Simulation summary

HSEsol+SOC predicts that the (11-20) surface of BaPd2Ga (R-3m) (8.8 Å film) (remark: doubtful) has a DOS near EF (about ±0.2 eV) of 0.479 states/eV per atom.

r2SCAN+SOC gives the (010) surface of Ba5SnS6 (C2/m) (13.3 Å film) an electron affinity (EA) of 0.98 eV.